Calculated properties

With r2SCAN+SOC, we obtain for a neutral hafnium-site vacancy (site 1 of 4) in Zr2Hf4C3N3 (Pmm2) (24-atom cell, from the pure elements) (remark: doubtful: it includes the strain energy of another functional's geometry) a defect formation energy of 6.2 eV.
With r2SCAN, we obtain for strontium-site scandium in Cu2SrB2O6 (I4/mcm) (1 in 4) (remark: not the ground state) a net spin moment of the cell of 7 μB and a largest spin moment on one atom of 0.660 μB.